First-principles data

An F atom (bonded to C) of intact adsorbed CH2F2 on amorphous HfO2 with 6.7 OH groups/nm² (surface coverage 0.84 nm⁻²) was studied in PBEsol ΔSCF on r2SCAN+rVV10 geometries (remark: its lab check passed, but had no case like this; one small patch, and a learned potential made the glass), where its core-level F 1s binding energy (from the vacuum level of the adsorbate-free surface, calibrated to one measured line) equals 692.53 eV.